formula	symmetry	theory	Debye temperature ΘD from the average sound velocity [K]
Mo2RuNi	I4/mmm	MACE-MPA-0 (machine-learned potential)	427.9